Si(100)-(2×1):Cl with one Cl on each dimer atom, etch step Cl(g) → Cl (on its neighbour Si), with the surface's C-Si (the named bond) parted (the first reaction of Cl• near the C-Si dimer bond of (*Si)2(*SiCl)CCl; C in place of the reacting Si atom), A = 1.18 nm² per surface cell
functional: RPBE//r²SCAN+rVV10
remark: r2SCAN+rVV10 missed its lab check on barriers; another bond may react more easily; its electronic state is in doubt; semilocal DFT tends to lower or remove radicals' barriers; the etchant has already bound at the start; the saddle covers only part of the step; the saddle may be that of another motion
activation barrier in the reverse direction: 1.46 eV

a-In–Ga–Zn–O with cation ratio In:Ga:Zn = 3:2:1, In atom (bonded to 6 O; 3.65 Å from the defect) at interstitial H (charge -1; as a hydroxyl; nearest metals Ga at 2.4 Å, In at 2.8 Å, Zn at 2.9 Å, Zn at 3.0 Å and Ga at 3.6 Å)
functional: HSE06 on r²SCAN geometries
remark: such values missed their lab check, which had only other elements; a learned potential made the glass; it may ionize in a larger cell; metals trap two of the electrons, and in HSE06 such forms are almost never as stable as charge +1; includes a lasting rearrangement of the glass
¹¹⁵In C_Q: -144 MHz

a-In–Ga–Zn–O with cation ratio In:Ga:Zn = 3:1:2, O atom (of a hydroxyl; neighbours Zn at 2.07 Å (which has 4 O), Zn at 2.07 Å (4 O), In at 2.26 Å (6 O); H at 0.967 Å; 0.97 Å from the defect) at an O vacancy holding two H (charge +2; as one H on metal and a hydroxyl; the missing O was bonded to 4 In; nearest metals In at 2.1 Å, In at 2.3 Å, In at 2.3 Å, In at 2.6 Å and Ga at 3.5 Å)
functional: r²SCAN
remark: such values missed their lab check; a learned potential made the glass
¹⁷O C_Q: -6.45 MHz
EFG tensor asymmetry: 0.47

wurtzite gallium mononitride, Ga-site Be paired with N-site P (BeGa–PN), charge 0, Cs symmetry, local vibrational mode: the 6th highest of 6, mostly of atoms other than the defect's Be, in a phonon gap
functional: r²SCAN
kinetic energy fraction of the mode localized on a P neighbor at 2.22 Å from the defect Be: 0.45
normalized kinetic energy distribution (KED) weight of the Ga atom contributing most to the mode out of 3 nearby: 0.13
fraction of the mode's kinetic energy on a nearby Ga atom (2nd largest contribution among 3 such atoms): 0.11
squared amplitude of the normalized mass-weighted eigenvector on a nearby Ga atom (3rd largest value among 3 such atoms): 0.11
mode kinetic energy fraction on the defect Be: 0.03

HfZrO4 (hafnium zirconate) in Pc, no. 7, O-site F paired with Hf-site Sc (FO–ScHf), spin-1/2 center of approximate C1 symmetry in the -1 charge state, on the O site bonded to 2 Hf and 1 Zr (mean bond length 2.11 Å), polar o-phase, Hf and Zr ordered on alternate (001) planes
functional: HSE06
summed spin population Σρ(F): 0.01 electrons
summed spin population Σρ(Hf): 0.12 electrons
summed spin population Σρ(O): 0.29 electrons
summed spin population Σρ(Sc): 0.00 electrons
summed spin population Σρ(Zr): 0.57 electrons

S on As's site with added H near the interface of Al2O3 on As-terminated In0.5Ga0.5As(001), 4.0 Å beneath the top (001) surface of In0.5Ga0.5As, As-terminated, in contact with Al2O3, interface 1
functional: HSE06
remark: one site in one model; one charge is only metastable; its depth differs with its charge; this method missed its lab check
defect transition level (+2/+1) above E_V of In0.5Ga0.5As: 0.70 eV

WOCl4 on unpassivated, bare Rh(111), coverage 1.01 per nm², reacted: split into WOCl2 (on Rh) and 2 × Cl (on Rh), 2 W-Cl bonds opened
functional: vdW-DF2
remark: the same calculation in r2SCAN+rVV10 missed its lab check; other products may be lower
adsorption energy of the reacted state relative to the gas-phase molecule (negative if exothermic): -2.63 eV

MgZn3Se4 in P-43m, interstitial Na, an ordered alloy, with the pure elements as reservoirs
functional: r²SCAN with HSE06 band edges
remark: a lower state may be missing; not checked against measurements
formation energy ΔE_f with the Fermi level at the center of the bandgap: -0.34 eV
q minimizing the formation energy E_f(q) at E_F = E_g/2 above the VBM: 1 e